DFT results

Q: What does the study of adsorption in the RPA (on RPBE's orbitals and r2SCAN+rVV10's structures) give for the (11-20) surface of BePo in P63mc (sites: 1)?
A: The adsorption energy of CO in the random phase approximation is -0.44 eV.

Q: What does r²SCAN give for CaNi2Rh3 (21-31) in P6/mmm, hexagonal (treated as non-magnetic)?
A: The vacuum work function is 4.25 eV.

Task: estimate the r²SCAN result for Hf4N5 in C2/m, monoclinic.
Answer: rigidity modulus 157 GPa and tensile modulus 379 GPa

Q: What does r²SCAN give for DyOF in F-43m?
A: The volume per atom is 12.9 Å³/atom.

Q: What does rev-vdW-DF2 give for AlTe2 in P-3m1?
A: The magnetization M is 0.00 μB/atom.

Q: What does RPBE give for Zr2Ni3Pd6Sn in P63/mmc, hexagonal (slab: large)?
A: The hydrogen adsorption energy calculated with the RPBE functional is -0.73 eV, the CO adsorption energy using the revised PBE functional of Hammer, Hansen and Nørskov is -1.87 eV and the E_ads(H) − E_ads(CO) (RPBE) is 1.13 eV.

Q: What does r²SCAN give for ScHf2ZrN5 in Cmcm, orthorhombic?
A: The rigidity modulus is 127 GPa and the tensile modulus is 322 GPa.

Q: What does r2SCAN+U+rVV10 give for Ca7MnTaW7O32 in P1, triclinic?
A: The K_0 is 84 GPa.

Task: estimate the r²SCAN result for NaTa11B4Bi2 in Pmm2.
Answer: magnetization M 0.00 μB/atom

Q: What does r2SCANh give for Ag8Cu8Al15ReS32 in P-4, tetragonal?
A: The formation energy from the elements is -0.88 eV atom⁻¹.

Task: estimate the GGA-PBEsol result for W2Co3Ge (11-20) in P63/mmc, hexagonal (treated as non-magnetic).
Answer: surface energy 2.75 J/m2

Task: estimate the r²SCAN result for Y3Pt5Se in P4/nmm, tetragonal.
Answer: volume per atom 19.8 Å³/atom

Task: estimate the r²SCAN result for RaO2 in I4/mmm, tetragonal.
Answer: magnetization M 0.00 μB/atom

Q: What does r²SCAN give for Zr5Al13Ge2 (101) in I4/m, tetragonal?
A: The surface energy is 1.70 J/m2.

Q: What does HSE give for BeGaB3O7 in C2/m, monoclinic?
A: The formation energy from the elements is -2.44 eV atom⁻¹.

Task: estimate the the study of a defect (r2SCAN, against HSE06's band edges, with one trapped carrier's self-interaction removed) result for the Ga(Ge) defect in tetragonal germanium(IV) oxide.
Answer: dopant formation energy at mid-gap 0.69 eV

Q: What does HSE give for ScWN3 in R3c, rhombohedral?
A: The calculated E_g^dir is 2.50 eV and the calculated E_g (with SOC) is 2.33 eV.

Q: What does r²SCAN give for HfNiSi in Pnma, orthorhombic?
A: The average energy of a set of vacancies is 2.50 eV.

Q: What does r2SCAN, from the elastic constants give for AgBiCu15Ga8Al7Te32 in P-4, tetragonal?
A: The polycrystalline longitudinal sound velocity is 3.87 km/s, the v_t (polycrystal) is 2.03 km/s and the Θ_D (elastic) is 222 K.

Q: What does r²SCAN give for a neutral O vacancy in cubic PbTiO3 in Pm-3m?
A: The vacancy-induced Δμ_tot is 0.00 μB.

Q: What does r²SCAN give for Sr2ThSi4O12 in P4/nbm?
A: The formation energy from the elements is -3.31 eV atom⁻¹.

Q: What does r2SCAN+rVV10 give for spinel CoIn2S4?
A: The maximum local moment m_max is 2.38 μB, the magnetic polarization J is 0.00 T and the energetic preference for ferromagnetism over the lowest-lying alternative ordering is -29 meV per magnetic atom.

Task: estimate the GGA-PBEsol result for GaThO in R-3m, rhombohedral (remark: the magnetic order is undecided).
Answer: maximum local moment m_max 0.05 μB, magnetic polarization J 0.05 T and modulus of the electron spin polarization P(E_F) 45 %

Q: What does the study of doping limits (r2SCAN, against HSE06's band edges) give for Mg6Se5S in C2/m, monoclinic?
A: The depth of the n-type pinning level below the bottom of the conduction band is -0.21 eV, the p-type Fermi-level pinning energy above the valence-band maximum is -0.01 eV and the doping limit (lesser of n-type and p-type) is -0.21 eV.